the aqueous cleavage of the Si-O bond of SiF3-OGe(OH)3 (a cluster model of SiGe's oxide) by OH⁻, 3 further explicit waters, etchant at 1 mol/L, associative path by LC-ωPBE-D3(BJ)/SMD//B3LYP-D4 (remark: this method missed its lab check) → ΔGRC relative to isolated reactants (T = 25 °C) -15.4 kJ/mol, relative Gibbs energy of TS1 (Si-O bond forming and H transfer, 25 °C, separated reactants taken as zero) 1.6 kJ/mol, ΔG for forming the first intermediate, an adduct, from the separate reactants at 25 °C -82.3 kJ/mol, G(TS2) − ΣG(isolated reactants) for the Si–O bond-forming step at 25 °C -45.2 kJ/mol, relative free energy at 25 °C of the adduct formed as the second intermediate, with the sum of the isolated reactants set to zero -47.5 kJ/mol, free energy at 25 °C of the third activated complex (3 hydrogen transfers) with the separated reactants taken as zero -25.7 kJ/mol
Si(OH)3-H + HO2⁻ reaction (Si–H oxidation in water), 3 further explicit waters, etchant at 1 mol/L, multistep oxidation by LC-ωPBE-D3(BJ)/SMD//B3LYP-D4 (remark: this method missed its lab check) → ΔGRC relative to isolated reactants (T = 25 °C) -6.9 kJ/mol, ΔG‡(TS1) vs. separated reactants (Si–O formation, 25 °C) 20.6 kJ/mol, G(adduct intermediate) − G(separated reactants) at 25 °C 9.1 kJ/mol, TS2 free energy relative to the sum of the isolated reactants (H-O forms as Si-H and O-O break with H transfer, T = 25 °C) 78.6 kJ/mol, relative free energy of the product complex (PC) at 25 °C, with the sum of the isolated reactants set to zero -449.0 kJ/mol
aqueous cleavage of the B-N bond of B(NH2)(OH)-NHB(NH2)2 (a cluster model of boron nitride) by F⁻, 3 further explicit waters, etchant at 1 mol/L, associative path by r²SCAN-D4/SMD//B3LYP-D4 (remark: this method missed its lab check) → ΔGRC relative to isolated reactants (T = 25 °C) 25.3 kJ/mol, ΔG‡(TS1) vs. separated reactants (B–F formation, 25 °C) 75.3 kJ/mol, ΔG for forming the first intermediate, an adduct, from the separate reactants at 25 °C 63.3 kJ/mol, G(TS2) − G(separated reactants) for H transfer at 25 °C 74.6 kJ/mol, relative free energy at 25 °C of the adduct formed as the second intermediate, with the sum of the isolated reactants set to zero 75.5 kJ/mol, TS3 free energy vs. free reactants (B-N bond rupture, 25 °C) 82.9 kJ/mol
bond-breaking attack by aqueous HF, with H3O⁺ present, on the Zr–O bond of the Zr-silicate model cluster Zr(OH)3–OSi(OH)3, 3 further explicit waters, etchant at 1 mol/L, its parts already together, a path on which the metal first binds the new group by ωB97M-V/SMD//B3LYP-D4 (remark: this method missed its lab check; includes the metal's uptake of water; the metal may hold too few waters; forms with a further bridge, which can be much lower, were left out) → ΔGRC relative to isolated reactants (T = 25 °C) -82.0 kJ/mol, ΔG‡(TS1) vs. separated reactants (Zr–F formation, 25 °C) -51.2 kJ/mol, ΔG(INT1) at 25 °C relative to separated reactants (scissile bond intact, incoming non-water ligand coordinated to the metal) -124.3 kJ/mol, free energy of the second transition state (2 hydrogen transfers) with respect to the isolated reactants at 25 °C -78.2 kJ/mol, Gibbs free energy of the second intermediate (bond intact, new non-water ligand on the metal) relative to the separated reactants at 25 °C -86.8 kJ/mol, TS3 free energy vs. free reactants (Zr-O bond rupture, 25 °C) -58.1 kJ/mol
breaking of the Si-O bond in a cluster model of SiO2, Si(OSiH3)2F-OSiH3, by H3PO4 with H3O⁺ participation in the aqueous phase, 3 further explicit waters, etchant at 1 mol/L, its parts already together, associative path by PBE0-D3(BJ)/SMD//B3LYP-D4 (remark: this method missed its lab check) → ΔGRC relative to isolated reactants (T = 25 °C) 20.1 kJ/mol, ΔG‡(TS1) vs. separated reactants (Si–O formation, 25 °C) 57.6 kJ/mol, ΔG for forming the first intermediate, an adduct, from the separate reactants at 25 °C 45.8 kJ/mol, relative free energy at 25 °C of the adduct formed as the second intermediate, with the sum of the isolated reactants set to zero 57.6 kJ/mol, TS3 free energy vs. free reactants (Si-O bond rupture, 25 °C) 61.5 kJ/mol, relative free energy of the product complex (PC) at 25 °C, with the sum of the isolated reactants set to zero 30.2 kJ/mol
reaction of the HF2⁻ anion with Hf(OH)3–OHf(OH)3 (model compound for HfO2) that cleaves the Hf–O linkage in water, no further explicit waters, etchant at 1 mol/L, a path on which the metal first binds the new group by ωB97M-V/SMD//B3LYP-D4 (remark: this method missed its lab check; includes the metal's uptake of water; the metal may hold too few waters; with so few waters the separated reactants lie too high, so the etchant seems too reactive; forms with a further bridge, which can be much lower, were left out) → ΔGRC relative to isolated reactants (T = 25 °C) 4.2 kJ/mol, ΔG(INT1) at 25 °C relative to separated reactants (scissile bond intact, incoming non-water ligand coordinated to the metal) -56.7 kJ/mol, G(TS2) − ΣG(isolated reactants) for the Hf–F bond-forming step at 25 °C -33.5 kJ/mol, Gibbs free energy of the second intermediate (bond intact, new non-water ligand on the metal) relative to the separated reactants at 25 °C -111.5 kJ/mol, ΔG‡ for H transfer via TS3 measured from the separated reactants at 25 °C -43.6 kJ/mol, G(TS4) − G(separated reactants) for Hf-O cleavage at 25 °C -64.0 kJ/mol
breaking of the Al-N bond in a cluster model of AlN, Al(OH)2(H2O)-NHAl(OH)2(H2O), on reaction with Cl⁻ in the aqueous phase, 3 further explicit waters, etchant at 1 mol/L, a path on which the metal first binds the new group by ωB97M-V/SMD//B3LYP-D4 (remark: this method missed its lab check; includes the metal's uptake of water; the metal may hold too few waters; forms with a further bridge, which can be much lower, were left out) → ΔGRC relative to isolated reactants (T = 25 °C) 0.7 kJ/mol, ΔG(separated reactants → intermediate) at 25 °C, with the bond still intact and a new ligand other than water on the metal 12.0 kJ/mol, free energy of the second transition state (Al–N bond breaking) relative to the isolated reactants at 25 °C 53.3 kJ/mol, relative free energy of the product complex (PC) at 25 °C, with the sum of the isolated reactants set to zero -21.6 kJ/mol
breaking of the Si-O bond in a cluster model of SiO2, Si(OSiH3)3-OH, on reaction with F⁻ in the aqueous phase, 3 further explicit waters, etchant at 1 mol/L, associative path by ωB97M-V/C-PCM//B3LYP-D4 (remark: this method missed its lab check) → ΔGRC relative to isolated reactants (T = 25 °C) 20.9 kJ/mol, ΔG‡(TS1) vs. separated reactants (Si–F formation, 25 °C) 40.2 kJ/mol, G(adduct intermediate) − G(separated reactants) at 25 °C 22.6 kJ/mol, ΔG(TS2, Si–O cleavage + H transfer) vs. separated reactants at 25 °C 93.7 kJ/mol, relative free energy of the product complex (PC) at 25 °C, with the sum of the isolated reactants set to zero 20.2 kJ/mol
Si-N bond scission by aqueous H3PO4 in Si(OH)3-NH2 (a model cluster for Si3N4), 2 further explicit waters, etchant at 1 mol/L, associative path by ωB97M-V/C-PCM//B3LYP-D4 (remark: this method missed its lab check) → ΔGRC relative to isolated reactants (T = 25 °C) -14.7 kJ/mol, ΔG‡(TS1) vs. separated reactants (Si–O formation, 25 °C) -5.5 kJ/mol, G(adduct intermediate) − G(separated reactants) at 25 °C -38.9 kJ/mol, free energy of the second transition state (Si–N bond breaking) relative to the isolated reactants at 25 °C -13.8 kJ/mol, relative free energy of the product complex (PC) at 25 °C, with the sum of the isolated reactants set to zero -66.8 kJ/mol
Si(OSiH3)3–OH + H2O (aqueous Si–O cleavage assisted by H3PO4, SiO2 cluster model), 3 further explicit waters, etchant at 1 mol/L, associative path by ωB97M-V/C-PCM//B3LYP-D4 (remark: this method missed its lab check) → ΔGRC relative to isolated reactants (T = 25 °C) 17.5 kJ/mol, Gibbs activation energy ΔG‡ of TS1 measured from the separate reactants (2 H transfers with formation of the Si-O bond, 25 °C) 80.2 kJ/mol, G(adduct intermediate) − G(separated reactants) at 25 °C 78.7 kJ/mol, free energy of the second transition state (Si–O bond breaking) relative to the isolated reactants at 25 °C 64.2 kJ/mol, relative free energy of the product complex (PC) at 25 °C, with the sum of the isolated reactants set to zero 26.4 kJ/mol
Ge(OH)3-OSiH3 + HF2⁻ reaction (aqueous, Ge-O cleavage, SiGe oxide cluster model), 3 further explicit waters, etchant at 1 mol/L, associative path by LC-ωPBE-D3(BJ)/SMD//B3LYP-D4 (remark: this method missed its lab check) → ΔGRC relative to isolated reactants (T = 25 °C) 16.5 kJ/mol, ΔG‡(TS1) vs. separated reactants (Ge–F formation, 25 °C) 34.2 kJ/mol, G(adduct intermediate) − G(separated reactants) at 25 °C 13.0 kJ/mol, ΔG(TS2, Ge–O cleavage + H transfer) vs. separated reactants at 25 °C 42.8 kJ/mol, relative free energy of the product complex (PC) at 25 °C, with the sum of the isolated reactants set to zero 1.9 kJ/mol
bond-breaking attack by aqueous HF, with H3O⁺ present, on the Ti–O bond of the Ti-silicate model cluster Ti(OH)3–OSi(OH)3, 3 further explicit waters, etchant at 1 mol/L, its parts already together, a path on which the metal first binds the new group by LC-ωPBE-D3(BJ)/SMD//B3LYP-D4 (remark: this method missed its lab check; includes the metal's uptake of water; the metal may hold too few waters; forms with a further bridge, which can be much lower, were left out) → ΔGRC relative to isolated reactants (T = 25 °C) -9.2 kJ/mol, ΔG(INT1) at 25 °C relative to separated reactants (scissile bond intact, incoming non-water ligand coordinated to the metal) -44.9 kJ/mol, G(TS2) − G(separated reactants) for H transfer at 25 °C -31.9 kJ/mol, Gibbs free energy of the second intermediate (bond intact, new non-water ligand on the metal) relative to the separated reactants at 25 °C -31.5 kJ/mol, TS3 free energy vs. free reactants (Ti-O bond rupture, 25 °C) -9.0 kJ/mol, relative free energy of the product complex (PC) at 25 °C, with the sum of the isolated reactants set to zero -31.9 kJ/mol
acidic Si–O hydrolysis (cluster: Si(OSiH3)2Cl-OSiH3, model for: SiO2, etchant: aq. H3O⁺), 3 further explicit waters, etchant at 1 mol/L, associative path by r²SCAN-D4/SMD//B3LYP-D4 (remark: this method missed its lab check; probably too high, as the hydronium must stay beside the bond) → ΔGRC relative to isolated reactants (T = 25 °C) 41.4 kJ/mol, ΔG‡(TS1) vs. separated reactants (Si–O formation, 25 °C) 78.3 kJ/mol, G(adduct intermediate) − G(separated reactants) at 25 °C 74.9 kJ/mol, free energy of the second transition state (Si–O bond breaking and 2 hydrogen transfers) with respect to the isolated reactants at 25 °C 117.1 kJ/mol, relative free energy of the product complex (PC) at 25 °C, with the sum of the isolated reactants set to zero 54.6 kJ/mol
the aqueous cleavage of the Si-O bond of SiF3-OAs(OH)2 (a cluster model of arsenic-doped oxide) by acid hydrolysis with H3O⁺, 3 further explicit waters, etchant at 1 mol/L, associative path by ωB97M-V/C-PCM//B3LYP-D4 (remark: this method missed its lab check; probably too high, as the hydronium must stay beside the bond) → ΔGRC relative to isolated reactants (T = 25 °C) 40.2 kJ/mol, ΔG‡(TS1) vs. separated reactants (Si–O formation, 25 °C) 52.4 kJ/mol, ΔG for forming the first intermediate, an adduct, from the separate reactants at 25 °C 47.8 kJ/mol, G(TS2) − G(separated reactants) for H transfer at 25 °C 72.7 kJ/mol, relative free energy at 25 °C of the adduct formed as the second intermediate, with the sum of the isolated reactants set to zero 73.3 kJ/mol, relative free energy ΔG of the adduct INT3 at 25 °C with the separated reactants as reference 55.1 kJ/mol
the aqueous cleavage of the Ge-Ge bond of Ge(GeH3)(OH)2-GeH3 (a cluster model of germanium) by water, 3 further explicit waters, in pure water, associative path by PBE0-D3(BJ)/SMD//B3LYP-D4 (remark: this method missed its lab check) → ΔGRC relative to isolated reactants (T = 25 °C) 4.1 kJ/mol, ΔG for forming the first intermediate, an adduct, from the separate reactants at 25 °C 100.1 kJ/mol, Gibbs free energy of TS2 (Ge–Ge bond cleavage) relative to the separated reactants at 25 °C 129.7 kJ/mol, G(INT2) − G(separated reactants) at 25 °C (bond broken, new group on the center) 123.8 kJ/mol, relative free energy of the product complex (PC) at 25 °C, with the sum of the isolated reactants set to zero 12.4 kJ/mol
aqueous cleavage of the Al-N bond of Al(OH)2(H2O)-NHAl(OH)2(H2O) (a cluster model of AlN) by NH2OH (by its O), 3 further explicit waters, etchant at 1 mol/L, a path on which the metal first binds the new group by ωB97M-V/C-PCM//B3LYP-D4 (remark: this method missed its lab check; includes the metal's uptake of water; the metal may hold too few waters; forms with a further bridge, which can be much lower, were left out) → ΔGRC relative to isolated reactants (T = 25 °C) -24.6 kJ/mol, relative Gibbs energy of TS1 (Al-O bond forming and H transfer, 25 °C, separated reactants taken as zero) 29.1 kJ/mol, ΔG(separated reactants → intermediate) at 25 °C, with the bond still intact and a new ligand other than water on the metal -14.9 kJ/mol, free energy of the second transition state (Al–N bond breaking) relative to the isolated reactants at 25 °C 29.5 kJ/mol, relative free energy of the product complex (PC) at 25 °C, with the sum of the isolated reactants set to zero -58.5 kJ/mol